ordered MgSe0.5S0.5 (space group #166); DFT-HSE06; theoretical least direct gap: 3.75 eV; theoretical band gap with spin-orbit coupling: 2.77 eV
K2Ba2ZrTiTa2O12 (space group #166); DFT-HSE06; theoretical least direct gap: 3.60 eV
NaInS2 (space group #166); DFT-HSE06; theoretical least direct gap: 3.04 eV
In3Se3S (space group #164); DFT-HSE06; theoretical least direct gap: 0.78 eV; theoretical band gap with spin-orbit coupling: 0.61 eV